Crystal; Symmetry; Case; Functional; Remark; Result; experiment
Sr6Pt2Au intermetallic; P-31m; (11-20) slab, 14.8 Å film; SOGGA; -; electron work function 2.55 eV; -
CaMnSb2 (calcium manganese antimonide); P4/nmm; (100) slab, 6.4 Å film; GGA-PBEsol; not the ground state; "DOS near EF (about ±0.2 eV) 0.558 states/eV per atom; spin polarization near EF -14.79 %; max. atomic spin moment ms 2.410 μ_B"; -
Ba2IrO4 (barium iridium oxide); I4/mmm; (100) slab, 6.0 Å film; SevenNet-0 (machine-learned potential); -; E_surf 0.76 J/m2; -
β-Mn3Al9Si; -; substitutional Ga on the Al site (13-fold site), 1 in 18; PET-OMat-S (machine-learned potential); -; substitution energy 0.34 eV; -
FeSi; Pm-3m; (110) surface, 13.5 Å film; HISS; doubtful: it includes the strain energy of another functional's geometry; E_surf 2.36 J/m2; -
Ra2SrPo3; P-3m1; -; GGA-PBEsol; -; "lattice parameter along the a axis 5.023 Å; lattice parameter c 12.33 Å; D_calc 7.193 g/cm³; mean NN distance 3.526 Å; separation of the closest pair of atoms 3.436 Å"; -
2H-tantalum disulfide; -; substitutional Te on the S site, 1 in 16; optB88-vdW; doubtful: the cells may differ in a second way, such as a distortion that only some of them made, so their differences needn't come from the stated change; DOS near EF (about ±0.4 eV) 0.636 states/eV per atom; -
Y2Pd2In intermetallic; P4/mbm; (100) slab, 15.3 Å film; HISS; -; theoretical band gap Eg 0.00 eV; -
(10-10)-oriented alumina surface; P6_3/mmc; 7.8 Å film; r2SCAN+D3(BJ); -; E_surf 1.85 J/m2; Al2O3 (phase not stated): mean surface energy = 0.905 J/m² (face)
MgAu2F8 (magnesium gold fluoride); C2/m; substitutional Cl on the F site (site 1 of 3), 1 in 24; vdW-DF; doubtful: it includes the strain energy of another functional's geometry; substitution energy 1.68 eV; -
MoReS4 (molybdenum rhenium sulfide); Pm; 2D slab, 1 layer; rVV10; -; theoretical band gap Eg 0.31 eV; -
Mg3Ga; P-6m2; (11-20) surface, 9.5 Å film; HSE; doubtful: it includes the strain energy of another functional's geometry; E_surf 0.73 J/m2; -
VSe2; R3m; sheet, 1 layer; HSE06+D3; -; max. atomic spin moment ms 1.257 μ_B; -
ScCuGa2; Cmcm; (001) surface, 9.5 Å film; r2SCAN+SOC; -; DOS near EF (about ±0.2 eV) 0.452 states/eV per atom; -
Au6AgSn5; Pm; neutral Sn vacancy (site 1 of 5), 24-atom cell; MS-B86bl; -; DOS near EF (about ±0.4 eV) 0.367 states/eV per atom; -
SnGe11; Pmm2; neutral Sn-on-Ge antisite (site 5 of 7), 24-atom cell, Ge-rich; r2SCAN+rVV10; doubtful: it includes the strain energy of another functional's geometry; formation energy E_f -0.08 eV; -